First-principles data

WC gives BiTeS (C2/m) (+2% biaxial strain in the (001) plane) a calculated VBM–CBM gap of 0.0 eV.

r²SCANh predicts that PbCd3Se3Te (Pmm2) has a calculated VBM–CBM gap of 2.1 eV.

v2-sregTM gives ZrV2C (Cmcm) (+2.4% biaxial strain in the (010) plane) a calculated VBM–CBM gap of 0.0 eV.

HSE06 gives NbVN (P4/nmm) a calculated VBM–CBM gap of 0.0 eV.

MS2 predicts that TaNb2Co2Al7 (Cm) (+1.5% uniaxial strain along [010]) has a calculated VBM–CBM gap of 0.0 eV.

DD-RSH-CAM predicts that Ti2P2O9 (P2_1/c) (+1.6% uniaxial strain along [010], other dimensions held) has a calculated VBM–CBM gap of 7.3 eV.

TASK gives NaYO2 (sodium yttrium oxide) (P6_3/mmc) (at 10 GPa) a calculated VBM–CBM gap of 5.8 eV.

TM gives Ca3Au2AgTl3 (P-62m) (+1.5% biaxial strain in the (0001) plane) a calculated VBM–CBM gap of 0.0 eV.